A neutral V-on-Fe antisite in VFe2Pt9 in P4/mmm (48-atom cell, from the pure elements) was studied in PBEsol, where its formation energy E_f equals -1.22 eV.
Within LDA, a neutral Zn vacancy defect (Vac_Zn) (site 2 of 3) in ordered Cd0.625Zn0.375Se in Cm (pure-element reservoirs, 32-atom supercell) (remark: doubtful: it includes the strain energy of another functional's geometry) is found to have a formation energy E_f of 3.24 eV.
Within HSE06, a neutral Bi-on-Au antisite defect (Bi_Au) in AuBi2Pd3Sb6 in R-3 (pure-element reservoirs, 48-atom supercell) (remark: doubtful: it includes the strain energy of another functional's geometry) is found to have a formation energy E_f of 0.67 eV.
Within HSE06, a neutral Ge-on-Te antisite defect (Ge_Te) (next to 2 Ag, 1 Ge and 3 Sn) in ordered AgSn1.5Ge0.5Te3 in P-1 (pure-element reservoirs, 36-atom supercell) (remark: doubtful: it includes the strain energy of another functional's geometry) is found to have a formation energy E_f of 1.51 eV.
A neutral Cu vacancy defect (Vac_Cu) (site 4 of 5) in AgCu5Ni in I4mm (pure-element reservoirs, 35-atom supercell) was studied in r2SCAN, where its formation energy E_f equals 0.93 eV.
A neutral Cd-on-S antisite in MgCdS2 in P-4m2 (32-atom cell, from the pure elements) was studied in r2SCAN+rVV10 (remark: doubtful: it includes the strain energy of another functional's geometry), where its formation energy E_f equals 5.70 eV.
Within PBEsol, a neutral Zn vacancy (6-fold site) in Ba2Zn3In2 in C2/m (28-atom cell, from the pure elements) is found to have a formation energy E_f of 0.67 eV.
A neutral Zn vacancy defect (Vac_Zn) (site 3 of 4) in HfNbZn8Zr2 in Cm (pure-element reservoirs, 36-atom supercell) was studied in r2SCAN, where its formation energy E_f equals 2.13 eV.
A neutral Ca vacancy defect (Vac_Ca) in BaBiBrCa in R-3m (pure-element reservoirs, 32-atom supercell) was studied in PET-OMat-S (machine-learned potential), where its formation energy E_f equals 3.21 eV.
A neutral In vacancy defect (Vac_In) in InMg4Pd3 in P4/mmm (pure-element reservoirs, 32-atom supercell) was studied in r2SCAN (remark: doubtful), where its formation energy E_f equals 0.53 eV.
A neutral Al-on-Sb antisite defect (Al_Sb) (site 1 of 3) in ordered In0.4Al0.6Sb in I-4m2 (pure-element reservoirs, 30-atom supercell) was studied in HSE06 (remark: doubtful: it includes the strain energy of another functional's geometry), where its formation energy E_f equals 3.06 eV.
The neutral Co self-interstitial (Co_i) in CoFeNi4S8 in I-4m2 (pure-element reservoirs, 28-atom supercell) was studied in AM05 (remark: doubtful: it includes the strain energy of another functional's geometry), where its formation energy E_f equals -0.27 eV.
Within HSE06, a neutral Mn vacancy defect (Vac_Mn) in MnPRb in P4/nmm (pure-element reservoirs, 24-atom supercell) (remark: doubtful: it includes the strain energy of another functional's geometry) is found to have a formation energy E_f of 1.42 eV.
A neutral Ge vacancy defect (Vac_Ge) (site 9 of 10) in Ge5Sn in P1 (36-atom supercell, Ge-rich conditions) was studied in optB88-vdW (remark: doubtful: it includes the strain energy of another functional's geometry), where its formation energy E_f equals 0.65 eV.
The neutral Y self-interstitial (Y_i) in Ba3Nb2O9Y in P-3m1 (pure-element reservoirs, 30-atom supercell) was studied in r2SCAN, where its formation energy E_f equals 5.18 eV.
Within LDA, a neutral Ir vacancy defect (Vac_Ir) in In5IrZr in P4/mmm (pure-element reservoirs, 28-atom supercell) (remark: doubtful: it includes the strain energy of another functional's geometry) is found to have a formation energy E_f of 1.07 eV.
The neutral H interstitial (H_i) in Ir3Sc5 in P-1 (32-atom supercell, Sc-rich conditions) was studied in r2SCAN, where its formation energy E_f equals -0.43 eV.
Within r2SCAN, a neutral O vacancy defect (Vac_O) (site 6 of 9) in La2O9Sc2Y2 in Cm (pure-element reservoirs, 30-atom supercell) is found to have a formation energy E_f of 6.53 eV.
A neutral S vacancy defect (Vac_S) in a sheet of Hf2S6Ti (pure-element reservoirs, 36-atom supercell) was studied in r2SCAN+D3(BJ) (remark: doubtful: it includes the strain energy of another functional's geometry), where its formation energy E_f equals 2.89 eV.
Within r2SCAN+rVV10+SOC, a neutral S vacancy defect (Va_S) (site 2 of 4) in S8Ta2VW in Imm2 (pure-element reservoirs, 24-atom supercell) (remark: doubtful: it includes the strain energy of another functional's geometry) is found to have a formation energy E_f of 3.33 eV.
Within r2SCAN, a neutral Ge-on-Co antisite (site 2 of 2) in CoGeO3 in C2/c (40-atom cell, from the pure elements) is found to have a formation energy E_f of 1.23 eV.
Within PET-MAD-S 1.6 (machine-learned potential), a neutral Ta-on-W antisite defect (Ta_W) in HfSi2TaW2 in Fmm2 (pure-element reservoirs, 36-atom supercell) is found to have a formation energy E_f of -0.75 eV.
A neutral Pt vacancy in Y2PtAl6Ge4 in R-3m (52-atom cell, from the pure elements) was studied in PET-OMat-S (machine-learned potential), where its formation energy E_f equals 4.23 eV.
Within PET-OMat-S (machine-learned potential), a neutral Pt vacancy (12-fold site) in Ba2CaPt7B2 in C2/m (36-atom cell, from the pure elements) is found to have a formation energy E_f of 1.53 eV.